LDA predicts that Sn2Si2Ge3C (Cmm2) has an energy of formation of 0.34 eV/atom.

PBEsol predicts that KLu2FeS6 (R-3) has a volume of 22.9 Å³/atom.

HSE06 gives KAlSbH (R3m) (-2% biaxial strain in the (0001) plane) a computed smallest direct gap of 2.851 eV.

r²SCAN predicts that strontium peroxide (Cmcm) has a computed band gap of 3.00 eV.